Calculated properties

Q: What does B3LYP-D4/C-PCM give for the second transition state in the aqueous cleavage of the Si-N bond of Si(NH2)3-N(SiH3)2 (a cluster model of silicon nitride) by H3PO4 with H3O⁺ (3 further explicit waters, etchant at 1 mol/L, its parts already together, associative path; at this point: H transfer)?
A: The interatomic distance r(Si-N) for the bond to the departing group is 1.726 Å and the imaginary frequency magnitude is 963 cm⁻¹.